Simulation summary

| Formula | Symmetry | Case | Functional | Remark | Result |
|---|---|---|---|---|---|
| Nb5W | Cmmm | neutral Nb vacancy (next to 8 Nb), 24-atom cell | OFR2 | - | density of states within about 0.4 eV of the Fermi energy 1.195 states/eV per atom |
| CuFeSb | R-3m | Mo dopant on a Fe site (MoFe), 1 in 8 | HSE06 | - | density of states within about 0.4 eV of the Fermi energy 0.321 states/eV per atom; spin polarisation of the electronic states near the Fermi level -16.07 %; total spin magnetic moment of the cell 17.97 μB; largest single-site spin moment (m_max) 2.878 μB |
| IrPd3As8 | R-3 | Sb dopant on an As site (SbAs) (next to 1 As and 3 Pd), 1 in 16 | r2SCAN | - | density of states within about 0.4 eV of the Fermi energy 0.310 states/eV per atom |
| Sn2S3Te | P1 | Cl dopant on a Te site (ClTe) (site 1 of 2), 1 in 4 | rVV10 | - | density of states within about 0.4 eV of the Fermi energy 0.254 states/eV per atom |
| Sr2BeP2 | Cmc21 | neutral Be interstitial (Be_{i}), 30-atom cell | PBEsol | - | density of states within about 0.4 eV of the Fermi energy 0.204 states/eV per atom |
| Hf3TiPd2 | P4mm | - | r2SCAN | - | density of states within about 0.4 eV of the Fermi energy 0.653 states/eV per atom |
| MAX-phase V2GaC | - | Br dopant on a C site (Br_{C}), 1 in 8 | PBEsol | - | density of states within about 0.4 eV of the Fermi energy 0.669 states/eV per atom |
| Hf2TiGe2 | P4/mbm | neutral interstitial N (N_{i}), 30-atom cell | r2SCAN | - | density of states within about 0.4 eV of the Fermi energy 0.562 states/eV per atom |
| LaNb2Al4 | I4/mmm | vanadium dopant on a Nb site, 1 in 8 | HSE06 | - | density of states within about 0.4 eV of the Fermi energy 0.559 states/eV per atom |
| RuCu4Al10 | I4/mmm | Sn dopant on an Al site (SnAl) (site 1 of 3), 1 in 20 | HISS | - | density of states within about 0.4 eV of the Fermi energy 0.272 states/eV per atom |
| MnAl6 | Cmcm | Ag dopant on a Mn site (AgMn), 1 in 6 | HSE06 | - | density of states within about 0.4 eV of the Fermi energy 0.236 states/eV per atom |
| Nb6Mo5Pt | C2/m | neutral antisite Mo on the Nb sublattice (MoNb) (next to 6 Mo, 6 Nb and 2 Pt), 24-atom cell | PBEsol | - | density of states within about 0.4 eV of the Fermi energy 0.627 states/eV per atom |
| Ti2AgAl3 | C2/m | Au dopant on an Ag site (AuAg), 1 in 6 | r2SCAN | - | density of states within about 0.4 eV of the Fermi energy 0.478 states/eV per atom |
| La3RhIn3Si2 | P31m | neutral antisite In on the La sublattice (InLa), 27-atom cell | PBEsol | doubtful: the average over energy may be far from the value at the Fermi level itself, and can even change the other way | density of states within about 0.4 eV of the Fermi energy 0.456 states/eV per atom |
| TaCo2 | Fd-3m | vanadium dopant on a Ta site, 1 in 8 | HSE06 | - | density of states within about 0.4 eV of the Fermi energy 0.676 states/eV per atom; spin polarisation of the electronic states near the Fermi level 3.14 %; total spin magnetic moment of the cell 32.69 μB; largest single-site spin moment (m_max) 2.167 μB |
| orthorhombic Cu2GeSe3 | Imm2 | Cl substituting for Se (next to 3 Cu and 1 Ge), 1 in 15 | HSE06 | - | density of states within about 0.4 eV of the Fermi energy 0.214 states/eV per atom |
| CsCl-type RuSi | - | Cd dopant on a Si site (CdSi), 1 in 16 | optB88-vdW | - | density of states within about 0.4 eV of the Fermi energy 0.189 states/eV per atom |
| KBa3Nb4O12 | P4/mmm | neutral Ba vacancy (VBa) (site 3 of 3), 40-atom cell | r²SCAN+SOC | - | density of states within about 0.4 eV of the Fermi energy 0.193 states/eV per atom |
| PtAu | P63/mmc | - | LDA | - | density of states within about 0.4 eV of the Fermi energy 0.725 states/eV per atom |
| SrPd6In6 | C2/m | neutral Pd interstitial (Pd_{i}), 26-atom cell | AM05 | - | density of states within about 0.4 eV of the Fermi energy 0.440 states/eV per atom |
| TiRu3Al2 | P4/mmm | neutral antisite Ru on the Al sublattice (RuAl), 24-atom cell | r²SCAN+D3(BJ)+SOC | - | density of states within about 0.4 eV of the Fermi energy 0.572 states/eV per atom |
| In7AsSb6 | R3m | neutral Sb vacancy (site 5 of 6), 42-atom cell | v2-sregTM | - | density of states within about 0.4 eV of the Fermi energy 0.136 states/eV per atom |
| Pt2NiCuAl2 | R3m | neutral Cu vacancy (VCu), 24-atom cell | HSE06 | - | density of states within about 0.4 eV of the Fermi energy 0.312 states/eV per atom |
| Hf2Zr2WC5 | R3m | Mo dopant on a Hf site (MoHf) (site 2 of 2), 1 in 6 | r²SCAN+SOC | doubtful: the cells may differ in a second way, such as a distortion that only some of them made, so their differences needn't come from the stated change | density of states within about 0.4 eV of the Fermi energy 0.245 states/eV per atom |